| formula | system | method | remark | energy of the final state relative to the neutral passivated site alone and a hole at the valence edge of 4H-SiC [eV] |
|---|---|---|---|---|
| dangling bond of a carbon antisite (top-layer silicon site, bonded to three carbon atoms) near the polar-face 4H-SiC–SiO₂ interface of model 4 | 0.9 Å into the 4H-SiC from interface 1, the Si face, (0001), of 4H-SiC against SiO2, total charge +1, reaction: C-H → bare C + H in a nearby bond | HISS | one path at one site in one model; the bonds that change differ from those named; the same calculation in HSE06 missed its lab check | 1.71 |